Simulation summary

[DFT (PBE)] Fe3 Ni2 (space group P4/mmm), -1.2% (001) biaxial strain: volume = 11.3 Å³ per atom
[DFT (PBE)] ordered FeGe0.25Si0.75 (space group R3), +3% (0001) biaxial strain: volume = 12.0 Å³ per atom
[HSEsol] Al4TeSe2S (space group P3m1): computed smallest direct gap = 2.024 eV
[GW (G0W0@PBE)] B1 N2 Sc1 (space group P3m1): computed band gap = 2.97 eV
[MACE-MPA-0 (machine-learned potential)] Cl2 N2 Nb1 Sc1 (space group P-6m2) (remark: without LO-TO splitting): highest zone-center phonon frequency = 926 cm⁻¹
[MACE-MPA-0+D3(BJ) (machine-learned potential)] lead metastannate (PbSnO3) (space group Cmcm), in the PbGeO3 lattice: lowest optical phonon at the zone centre (negative if imaginary) = 57.47 cm⁻¹
[PW91] CdZnCl4, sheet, +2% biaxial strain in its plane: electron affinity = 4.17 eV
[DFT (PBEsol)] germanium selenide (GeSe), 2D slab, under an in-plane biaxial strain of +1.5% (remark: without LO-TO splitting): highest zone-center phonon frequency = 242 cm⁻¹
[EAM (force field)] Bh CoPt: elastic constant C44 = 58.23 GPa
[DFT (PBEsol)] Mg5 O7 Sn2 (space group C2/m), in the Mg5Zn2O7 lattice: mean distance to the nearest neighbour = 1.944 Å, mean distance from the Sn site to its 6 nearest neighbours = 2.275 Å
[DFT (PBEsol)] orthorhombic perovskite BTO, -2.4% (001) biaxial strain: longest distance from O to its first shell of neighbours = 1.942 Å, strain normal to the (001) plane = 1.421 %
[WC] C1 Hf4 N1 (space group I-4m2), -2.25% (001) biaxial strain: density of states within about 0.2 eV of the Fermi level = 0.365 states/eV per atom